Calculated properties

hydroxylated monoclinic HfO2(-111), with 2.3 terminal OH and 2.3 bridging OH per nm², surface Hf atom (bonded to 6 O, and to N of the adsorbate; 1.8 Å below the adsorbate-free surface's top heavy atom) beside intact adsorbed NMe3, coverage 0.76 per nm²
functional: PBEsol ΔSCF on r²SCAN+rVV10 geometries
remark: its lab check passed, but had no case like this; less sure for a transition metal in a compound
XPS chemical shift of Hf 4f7/2 from the substrate component: -0.13 eV